Computed values

PBE0-D3(BJ) gives the gas-phase reaction Ti(MeCp)Br3 → Ti(MeCp)Br2 + Br a d<sub>reactant</sub>(Ti-Br), leaving ligand of 2.373 Å, an overall Wiberg-Mayer bond order between the leaving ligand and the rest of the complex of 0.98, a k<sub>rel</sub> (relaxed force constant) of the bond undergoing dissociation of 174 N/m, a net Bader charge on the leaving group in the reactant of -0.54 e and a vertical bond dissociation energy, electronic energy only of 342 kJ/mol.